Q: What does LDA give for F (No. 12)?
A: The mean electron effective mass is 1.76 m_e.